Simulation summary

Task: estimate the RPBE//rev-vdW-DF2 result for the reaction Cu(dmap)2* → Cu(CH3N(CH3)CH2CH(CH2)O)(dmap)* + H* on Al-terminated θ-CuAl2(001) (dmap: 1-dimethylamino-2-propoxide) (remark: this method puts whole depositions too far uphill; a bond is so stretched that an adsorbate may be little more than its pieces).
Answer: ΔE$_{r}$ (each adsorbed species calculated separately) 0.74 eV

Task: estimate the r2SCAN meta-GGA result for an O atom (bonded to 1 In, 1 Ga and 2 Zn; 2.89 Å from the defect) at an O vacancy holding one H (charge -1; as H on metal; the missing O was bonded to 1 In, 1 Ga and 2 Zn; nearest metals Zn at 2.1 Å, In at 2.3 Å, Zn at 2.3 Å, Ga at 2.5 Å and Ga at 3.4 Å) in a-InGaZnO (In:Ga:Zn = 1:1:2) (remark: not checked against measurements; a learned potential made the glass; metals trap two of the electrons, and in HSE06 such forms are almost never as stable as charge +1; includes a lasting rearrangement of the glass; without the cell's charged background, about 0.2 eV higher per unit of positive charge; with the core hole its sign may differ).
Answer: initial-state oxygen 1s core-electron binding energy minus its mean value in the film without defects -0.15 eV and initial-state ΔBE(O 1s) vs. the same atom without the defect -0.28 eV

Q: What does r²SCAN+rVV10 give for CoCp2 adsorbed on hydroxylated monoclinic HfO2(-111), with 2.3 terminal OH and 2.3 bridging OH per nm² (molecular adsorbate, areal density 0.76 nm⁻²)?
A: The substrate deformation energy E$_{def}$,sub is 0.20 eV, the adsorbate deformation energy is 0.08 eV, the interaction energy (E$_{int}$) of the distorted fragments, adsorbate and surface is -1.28 eV and the non-local van der Waals contribution to the adsorption energy is -0.48 eV.

Task: estimate the transition-state theory on r²SCAN+rVV10 result for the reaction C4H10N* → C4H9N + H* at a full inhibitor layer of butylamine (bound by BuNH2 → C4H10N* + ½ H2; 6.1 per nm²) on bare W(110) (1.48 nm² cell) (remark: this method missed its lab check on layers' densities and losses).
Answer: Arrhenius activation energy for the forward reaction (250 °C) 0.83 eV, log10 of the forward pre-exponential factor (in s⁻¹) at 250 °C 13.1, log10 k$_{fwd}$ (k$_{fwd}$ in s⁻¹) at 250 °C 5.1, log10 of the backward rate constant (s⁻¹) at 250 °C 7.4, k$_{B}$ T² d ln k$_{des}$/dT for the gaseous product at 250 °C 1.35 eV and log10 of the pre-exponential factor for product desorption in s⁻¹ at 250 °C 20.0

Q: What does transition-state theory on RPBE with PBEsol's prefactor give for a single copper adatom at an A-type step, with its square microfacet, on Pt(111) (remark: the same calculation in r2SCAN+rVV10 missed its lab check on barriers; only a scale, as the barrier is under 3 kT)?
A: The terrace hopping rate per path at 400 °C is 1.4e+11 s⁻¹.

Task: estimate the r²SCAN+rVV10//rev-vdW-DF2 result for a CH$_{2}$CHCH$_{2}$ adlayer on the Si-terminated PtSi(011) surface (axes b < a < c) (surface cell area 1.58 nm²) (remark: not checked against measurements; the surface itself rearranges; a forced packing, past saturation).
Answer: ΔE$_{f}$ per adsorbate at 8.2 nm^-2 vs. CH$_{4}$(g) and H$_{2}$(g), mean 3.39 eV and ΔE$_{f}$ per adsorbate at 8.9 nm^-2 vs. CH$_{4}$(g) and H$_{2}$(g), mean 3.66 eV

Task: estimate the scalar-relativistic MP2 result for an isolated pair of neutral Ne and Tl atoms (lowest electronic state found, classical scattering by the repulsive part of the potential, by centre-of-mass energy) (remark: not checked against measurements).
Answer: momentum-transfer cross section at 100 eV 3.77 Å², momentum-transfer cross section at 300 eV 2.25 Å², momentum-transfer cross section at 1000 eV 1.15 Å² and momentum-transfer cross section at 3000 eV 0.566 Å²

Q: What does r²SCAN+rVV10 give for the etch step (*O)2(*S)SiF + HF(g) + HF(g) → (*O)2SiF2 + *SH + HF(g) (HF breaking the Si-S back bond, with a second HF as the proton's relay; S in place of one of the site's O neighbours) on OH-terminated SiO$_{2}$(101) (α-cristobalite, single silanols, 4.9 OH nm⁻²) (1.63 nm² surface cell)?
A: The calculated electronic gap of the starting thin slab model, counting surface states is 5.67 eV, the calculated electronic gap of the thin slab model at the TS geometry, counting surface states is 6.55 eV and the calculated thin-slab band gap including surface states after the reaction step and removal of any gaseous product is 5.30 eV.

Task: estimate the CCSD(T)//ωB97X-D3(BJ) result for the Ge + N dissociation channel of the isolated GeN molecule (parent molecule: germanium mononitride) (remark: not checked against measurements; an atom's spin-orbit lowering may be too small).
Answer: bond strength (BDE, 0 K) 3.44 eV

Task: estimate the r²SCAN+rVV10//rev-vdW-DF2 result for cyclo[CH2CH2CH2CH2CH2CH] adsorbed on Si-terminated C49-TiSi2(021) (axes a < c < b) (remark: the same calculation in rev-vdW-DF2 missed its lab check).
Answer: formation energy relative to CH$_{4}$(g) and H$_{2}$(g) 3.87 eV

Task: estimate the HISS result for an O vacancy near the interface of amorphous Al2O3 on amorphous InGaZnO4 (6.4 Å into the amorphous InGaZnO4 from interface 1, at a site bonded to 2 In + 2 Zn) (remark: one site in one model; the glass itself may hold the carrier; the defect moves or rebonds away from this site; not converged with the cell's size; a lower structure may be missing; the same calculation in HSE06 missed its lab check).
Answer: ε(+2/0) − E$_{VBM}$, a-InGaZnO$_{4}$ 3.55 eV

Task: estimate the CCSD(T)//ωB97X-D3(BJ) result for the gas-phase dissociation BCpCl2 → BCl2 + Cp (remark: not checked against measurements).
Answer: bond strength (BDE, 0 K) 3.69 eV

Task: estimate the r²SCAN + SOC + Boltzmann transport with a constant relaxation time result for Zr5Sb3S in P63/mcm (r2SCAN structure) (remark: the same calculation in r2SCAN missed its lab check on Hall coefficients for a constant mean free path; a component's sign depends on the scattering that is assumed; so anisotropic that a polycrystal's value can lie far from the mean).
Answer: 295 K ordinary Hall coeff. (low field, B along a, − for electrons, + for holes) 0.055 ×10⁻¹⁰ m³/C, low-field ordinary Hall coefficient R$_{H}$ at 295 K for B ∥ c 4.29 ×10⁻¹⁰ m³/C and low-field ordinary Hall constant at 295 K, averaged over field directions (positive if hole-like) 1.47 ×10⁻¹⁰ m³/C

Task: estimate the LAK on r²SCAN geometries result for an In atom (neighbours O at 2.10, 2.13, 2.16, 2.26, 2.27 and 2.29 Å; nearest metal In at 3.13 Å; 4.31 Å from the defect) at an O vacancy (charge +1; the missing O was bonded to 1 In and 2 Ga; nearest metals Ga at 1.7 Å, In at 2.1 Å, Ga at 2.1 Å, Ga at 3.2 Å and In at 3.2 Å) in a-InGaO (In:Ga = 3:1) (remark: not checked against measurements; a learned potential made the glass; the isotropic part lacks core polarization; this form is never the stable one in HSE06).
Answer: A$_{iso}$(¹¹⁵In) 84.0 MHz, weakest principal hyperfine coupling to the indium-115 nucleus 80.0 MHz, middle eigenvalue of the In-115 hyperfine matrix (ordered by magnitude) 80.0 MHz and principal value of A(¹¹⁵In) with the largest magnitude 91.0 MHz

Task: estimate the r²SCAN-D4//ωB97X-D3(BJ) result for the gas-phase dissociative electron attachment e⁻ + Sn(allyl)Me3 → Sn(allyl)Me2⁻ + CH3 (remark: not checked against measurements).
Answer: thermodynamic threshold energy at 0 K 0.88 eV

Q: What does transition-state theory on ωB97M-V//r²SCAN+rVV10 give for bis(ethylcyclopentadienyl)ruthenium adsorbed on a full inhibitor layer of trichloro(propyl)silane (bound by Si(nPr)Cl3 + H* → SiC3H7Cl2* + HCl; 2.6 per nm²) on amorphous Si$_{3}$N$_{4}$ with 4.3×10¹⁴ cm⁻² NH$_{2}$ and 4.3×10¹⁴ cm⁻² NH (1.16 nm² supercell) (remark: not checked against measurements; one patch of a glass that a learned potential made; the slab has a lower form; with estimated vibrations)?
A: The E$_{a}$(molecular desorption, 250 °C) in the Arrhenius rate law is 0.91 eV, the common logarithm of k$_{des}$ in s⁻¹ for the molecularly adsorbed species leaving intact at 150 °C is 7.4, the common logarithm of k$_{des}$ in s⁻¹ for the molecularly adsorbed species leaving intact at 250 °C is 9.5 and the common logarithm of k$_{des}$ in s⁻¹ for the molecularly adsorbed species leaving intact at 350 °C is 10.9.